CuCrO4 (space group Cmcm), (011) surface by r2SCAN+U => surface energy 0.56 J/m²
MgPdTe (space group F-43m) by r²SCAN => magnetic moment 0.00 μB per atom
orthorhombic SnGa2Ti3 (space group Immm) by r²SCAN => density 6.66 g/cm³, energy above competing phases 80 meV/atom, cohesive energy 4.26 eV/atom, states at Fermi level 0.55 per eV per atom
CuAl3O6 (space group R3), (10-17) surface by r2SCAN+U => surface energy 1.64 J/m²
monoclinic NaK2SbO4 (space group P2/c) by r²SCAN => shear modulus 34 GPa, Young's modulus 87 GPa
La2PdGa (space group Imma) by r²SCAN => bulk modulus 60 GPa
hexagonal In2Pt3 (space group P63/mmc), neutral missing Pt atom by r²SCAN => change of the net moment by a vacancy 0.00 μB
trigonal Ta6Li5Se12 (space group P-31m) by r²SCAN => density 7.97 g/cm³, energy above competing phases -3 meV/atom, cohesive energy 4.88 eV/atom, states at Fermi level 0.19 per eV per atom
L12 Mn3Ge (space group Pm-3m), (111) surface by BEEF-vdW, on RPBE's structures (remark: relaxed again into space group P4mm) => adsorption energy of H by BEEF-vdW -0.68 eV, adsorption energy of N by BEEF-vdW -0.98 eV, adsorption energy of H less that of N by BEEF-vdW 0.30 eV
orthorhombic CdSiN2 (space group Pna21) by r2SCAN+rVV10 => density 5.94 g/cm³, energy above competing phases -3 meV/atom, cohesive energy 4.73 eV/atom
Nb3Sb2 (space group I4/mmm) by r²SCAN => shear modulus 45 GPa, Young's modulus 110 GPa
tetragonal TaTi7O16 (space group P-42m) by r²SCAN => formation energy -3.31 eV per atom